Task: estimate the DFT-PBEsol result for BaZnTe2O7 (Ama2) (at 2.5 GPa).
Answer: static dielectric constant 15.4

Q: What does DFT-PBEsol give for BeCd4SSe4 (Imm2)?
A: The effective mass of electrons is 0.10 m_0.

Task: estimate the SevenNet-0 (machine-learned potential) result for WO3 (Pbcn) (at 9 GPa) (remark: without LO-TO splitting).
Answer: highest phonon wavenumber at q = 0 (without LO–TO splitting) 1046 cm⁻¹

Q: What does DD-RSH-CAM give for AlB3N4 (P-43m) (-1.5% uniaxial strain along [110])?
A: The computed bandgap is 5.68 eV.

Task: estimate the N12 result for CsK2F3 (P-3m1).
Answer: K0 28 GPa

Q: What does DFT-r2SCAN give for CdNiC2O6 (R-3) (-1% biaxial strain in the (0001) plane)?
A: The lowest Γ-point phonon frequency excluding acoustic modes (imaginary reported as negative) is 137.2 cm⁻¹.

Task: estimate the HSE06+D3(BJ) result for Bi4Se4I3Br (Cm).
Answer: isotropic shear modulus μ (Hill approximation) 10.88 GPa, VRH Young's modulus 28.25 GPa, highest zone-center phonon frequency of the computed cell 185.4 cm⁻¹, E_mix (ref. BiSeI and BiSeBr, both P21/m) 1.975 meV atom⁻¹ and Poisson's ratio (Voigt–Reuss–Hill average) 0.299

Task: estimate the SG4 result for AcLaTl2Se3S (Pm).
Answer: highest zone-center phonon frequency of the computed cell 205.2 cm⁻¹ and E_mix (ref. AcLaTl2Se4 and AcLaTl2S4, both P2/m) 2.609 meV atom⁻¹

Q: What does DFT-r2SCAN give for BaPdZnAs2 (I-4m2)?
A: The formation energy is -0.77 eV per atom.

Task: estimate the DFT-PBEsol result for ZrRu2Sn (Fm-3m) (remark: without LO-TO splitting).
Answer: highest phonon wavenumber at q = 0 (without LO–TO splitting) 213 cm⁻¹

Task: estimate the DD-r²SCANH result for CaHgO2 (R-3m).
Answer: computed smallest direct gap 5.279 eV

Task: estimate the DFT-HSE06 result for Zr2Hf2CoIrSi4 (C222).
Answer: computed bandgap 0.00 eV